Task: estimate the r2SCAN+rVV10 result for Na(110) on SiC(110) (zinc blende structure).
Answer: spacing 1.99 Å

Q: What does r2SCAN+rVV10 give for P4/mmm MnPt (001) on top of Pm-3m LiTl (100)?
A: The work of separation is 2.64 J/m², the shortest distance across is 2.48 Å and the contact potential is 2.27 eV.

Q: What does r2SCAN+rVV10 give for Cmce LaOS (111) on top of I-42d CuInTe2 (001)?
A: The work of separation is 0.39 J/m², the shortest distance across is 2.57 Å and the interface dipole is -1.85 eV.

Q: What does r2SCAN with hybrid band edges give for a-Zr0.8Al0.2O1.38N0.35/GaN (remark: a learned potential made the glass; this method failed a lab check: barrier for electrons)?
A: The electron barrier is 0.962 eV.

Task: estimate the r2SCAN+rVV10 with HSE06 band edges result for Pnma SrTa2O6(001) on Pnma Sb2S3(100).
Answer: valence offset (film less substrate) -2.05 eV and conduction offset (film less substrate) 0.97 eV

Task: estimate the r2SCAN+rVV10 result for Al (111) in contact with MoO2 (100).
Answer: spacing 1.34 Å

Task: estimate the r2SCAN+rVV10 with HSE06 band edges result for the Fm-3m NiSi2 (111)/P-3m1 SnSe2 (0001) contact (remark: this method failed a lab check: a barrier's change between two metals on one substrate).
Answer: electron barrier 0.08 eV and hole barrier 1.19 eV

Q: What does r2SCAN+rVV10 give for Cmc21 Si2N2O(010) on Fm-3m Ni(111) (remark: this method missed its lab check)?
A: The static permittivity of the film along the normal is 6.14.

Task: estimate the r²SCAN result for a Nb3Pt/3C-SiC (110) Schottky contact.
Answer: interface energy 1.90 J/m²

Task: estimate the r2SCAN+rVV10 with HSE06 band edges result for the Im-3m Mo (110)/I222 Ag2BaSnSe4 (100) contact (remark: this method failed a lab check: a barrier's change between two metals on one substrate).
Answer: electron barrier 0.98 eV and hole barrier -0.10 eV

Q: What does r2SCAN with HSE06 band edges give for a crystalline ZrAlN2 gate on a-ZrO2, with 2 O/nm² at the interface (remark: a learned potential made the glass; doubtful)?
A: The hole barrier is 4.333 eV.

Q: What does r2SCAN with HSE06 band edges give for a Sb3Zr gate on a-HfO2 (remark: a learned potential made the glass; doubtful)?
A: The hole barrier is 3.589 eV.